At the HSE06 on r²SCAN geometries level, the recoil ejection of F from the surface of H/Si(100)-(2×1) (1 H per dimer atom) + HF (0.8 nm⁻²) (outward normal impulse on an outermost fluorine atom bound to 1 surface silicon atom, 1.18 nm² simulation cell at 0 K) (remark: the same calculation in r2SCAN missed its lab check on differences between elements' cohesive energies) shows an unrelaxed binding energy of F (cost of removal as a neutral atom, all atoms fixed) of 5.86 eV. According to PBEsol on r²SCAN geometries, the recoil ejection of F from the surface of clean W(110) + 7.1 F/nm² (F knocked outward at 0° to the surface normal, no atom higher, 2 F-W bonds to the substrate, 0.85 nm² supercell at 0 K) (remark: the same calculation in r2SCAN missed its lab check on differences between elements' cohesive energies) has an unrelaxed binding energy of F (cost of removal as a neutral atom, all atoms fixed) of 5.63 eV. According to r²SCAN+rVV10 on r²SCAN geometries, the recoil ejection of GeH2 from the surface of Si₀.₅Ge₀.₅(100)(2×1) with one H at each end of every dimer, after taking up 0.8 × 10¹⁴ HCl/cm² (kick along the outward normal to the group GeH2 as a whole, which has 1 Ge-Si and 1 Ge-Ge bonds to the surface and whose Ge lies 1.76 Å below the highest atom, 1.22 nm² cell at 0 K) (remark: not checked against measurements) has a rigid separation energy of neutral GeH₂ from the surface (no atoms relaxed) of 4.55 eV. At the r²SCAN+rVV10 on r²SCAN geometries level, the recoil ejection of NH2 from the surface of rearranged form of α-cristobalite SiO2(101) with NH2 (COM kick to NH₂ along the outward normal, 1 N-Si bond to slab, group's N at depth 0.89 Å from topmost atom, A_cell = 1.63 nm², T = 0 K) (remark: not checked against measurements) shows a rigid separation energy of neutral NH₂ from the surface (no atoms relaxed) of 5.29 eV. At the HSE06 on r²SCAN geometries level, the recoil ejection of F from the surface of fluorinated monoclinic HfO2(-111), with 18.3 F per nm² (kick along the outward normal to the F atom, which has 2 F-Hf bonds to the surface and lies 0.78 Å below the highest atom, 1.31 nm² cell at 0 K) (remark: not checked against measurements) shows an unrelaxed binding energy of F (cost of removal as a neutral atom, all atoms fixed) of 7.00 eV. According to HSE06 on r²SCAN geometries, the recoil ejection of N from the surface of bare β-Si3N4(10-10) (kick along the outward normal to the N atom, which has 2 N-Si bonds to the surface and is outermost, 1.32 nm² cell at 0 K) (remark: not checked against measurements) has an unrelaxed binding energy of N (cost of removal as a neutral atom, all atoms fixed) of 7.94 eV. According to DFT (r2SCAN), the recoil ejection of TiF from the surface of initially clean TiN(100) surface with F added to a coverage of 5.6 × 10¹⁴ cm⁻² (recoil group: whole TiF, direction: outward normal, Ti-N bonds to surface: 5, depth of group's Ti below highest atom: 1.79 Å, cell: 0.71 nm², temperature: 0 K) (remark: not checked against measurements) has a rigid separation energy of neutral TiF from the surface (no atoms relaxed) of 8.20 eV.